ordered In$_{0.5}$Ga$_{0.5}$Sb (space group Cm, monoclinic) | revPBE (remark: doubtful: it includes the strain energy of another functional's geometry) | ΔE$_{f}$: -0.12 eV per atom
La4AsN3 (space group Pm-3m) | DFT (PBE) | ΔE$_{f}$: -1.06 eV per atom